Simulation summary

Within r2SCAN+SOC, mercury substituting for gallium (HgGa) in L12 Fe3Ga (25% Hg substitution) is found to have a density of states within about 0.4 eV of the Fermi energy of 0.602 states/eV per atom, a total spin magnetic moment of the cell of 30.21 Bohr magnetons, a max. atomic spin moment ms of 2.640 Bohr magnetons and a maximum absolute site-resolved orbital moment m_orb of 0.050 Bohr magnetons.

Within r2SCAN+rVV10, platinum substituting for germanium (PtGe) in GeSb2Te4 (GST-124) [R3m] (1-in-4 replacement) is found to have a unit-cell parameter a of 4.180 angstrom, a lattice constant c of 42.44 angstrom, an average distance from the dopant site to its 3 nearest neighbors of 2.756 angstrom and a volume change per atom of -3.009 %.

A (10-10) slab of Sc3PdAl3Si2 [P-62m] (22.8 Å thick film) was studied in HSE06 hybrid DFT, where its E_vac − EF equals 3.27 eV.

A (100) slab of AgCuHgSiS4 [I-4] (13.8 Å thick film) was studied in HSE06 hybrid DFT, where its E_vac − EF equals 5.84 eV.

Within MS1, PdAu [Pmma] is found to have a density of states within about 0.2 eV of the Fermi energy of 0.783 states/eV per atom and a mean Fermi speed of 3.639 10⁵ m/s.

Within HSE06 hybrid DFT, a (100) slab of AuIn8Bi2 (~8 Å thick, indexed on the ordered crystal's axes, outermost In replaced by Ga) is found to have an E_vac − EF of 3.93 eV.

V8Zn [I4/mmm] was studied in DFT-LDA, where its density of states within about 0.4 eV of the Fermi energy equals 1.267 states/eV per atom.

K2NaRhF6 [Fm-3m] was studied in HSE06 hybrid DFT, where its calculated largest spacing between adjacent energy levels near the Fermi level equals 4.573 eV and its calculated occupied-unoccupied gap equals 4.573 eV.

Y2ZrP3 [I4/mmm] was studied in PET-OMat-S (machine-learned potential), where its bulk modulus B equals 97 GPa.

A neutral vacancy on the gallium sublattice (VGa) (site 1 of 2) in InGa2Al3Sb6 [Pm] (48-atom supercell, referenced to the pure elements) was studied in DFT-LDA (remark: doubtful: it includes the strain energy of another functional's geometry), where its energy of formation equals 2.39 eV.

Ir2PtCo3 [P4/mmm] was studied in GGA-PBEsol, where its transverse elastic wave velocity in the polycrystal equals 3.122 km/s and its Debye temperature from elastic constants equals 446.4 K.

A neutral vacancy on the zinc sublattice (VZn) in CsZnAs [P-6m2] (36-atom host supercell) was studied in GGA-PBEsol (remark: doubtful), where its total spin magnetic moment of the cell equals 0.497 Bohr magnetons and its max. atomic spin moment ms equals 0.051 Bohr magnetons.

A (010) slab of Mg2GaGe [P21/m] (6.0 Å thick film) was studied in r2SCAN meta-GGA, where its surface energy per unit area equals 0.81 J m-2.

MnGaGe [P4/nmm] was studied in r2SCAN meta-GGA, where its density of states within about 0.4 eV of the Fermi energy equals 0.451 states/eV per atom, its spin polarisation in the vicinity of the Fermi level equals -19.31 %, its Hill shear modulus equals 51.37 GPa, its isotropic Young's modulus in the Voigt–Reuss–Hill (VRH) scheme equals 114.3 GPa, its stiffness matrix element C11 equals 86.41 GPa and its stiffness matrix element C12 equals 5.90 GPa.

Within GGA-PBEsol, the (110) surface of NaBa2RuO6 [Fm-3m] (11.6 Å film) is found to have a surface energy per unit area of 0.64 J m-2.

Within PBEsol+DMFT, CoAgCu3 [R3m] is found to have a largest local d moment surviving at long times in the paramagnet of 1.112 Bohr magnetons and a maximum instantaneous local moment of a d shell of 1.700 Bohr magnetons.